{"compound": "orthorhombic Al2MnAsO8", "space_group": "#65", "method": "r2SCAN+U", "width of hyperbolic range [eV]": 0.00, "mean interband ε2 from 800 to 2500 nm": 2.5}
{"compound": "tetragonal Al4Ag3Sr2Si", "space_group": "#115", "method": "r2SCAN", "width of hyperbolic range [eV]": 0.00, "mean interband ε2 from 800 to 2500 nm": 34}
{"compound": "tetragonal Pd2PrSi2", "space_group": "#139", "method": "r2SCAN", "width of hyperbolic range [eV]": 0.00, "mean interband ε2 from 800 to 2500 nm": 26}
{"compound": "tetragonal AlZn4Ni5", "space_group": "#123", "method": "r2SCAN", "width of hyperbolic range [eV]": 0.00, "mean interband ε2 from 800 to 2500 nm": 21}